{"formula": "tungsten molybdenum nitride (WMoN)", "sg": "No. 10", "case": "(110) facet, 7.4 Å thick film", "xc": "r²SCAN", "theoretical bandgap [eV]": 0.00}
{"formula": "(010) AlIn2PAs2 surface", "sg": "No. 44", "case": "6.2 Å thick film", "xc": "r²SCAN", "ionization potential [eV]": 5.25}
{"formula": "In2BSb3", "sg": "Imm2", "case": "(100) surface, 8.4 Å film", "xc": "GGA-PBEsol", "surface energy per unit area [J m-2]": 0.41}
{"formula": "ordered GaAs0.5P0.5", "sg": "No. 8", "xc": "DFT-LDA", "theoretical E_g^dir [eV]": 0.909, "measured": "GaAs0.5P0.5 (alloy, F-43m): smallest direct gap = 2.04 eV (polycrystal, 1e+17 carriers per cm³, 300 K, electroreflectance)"}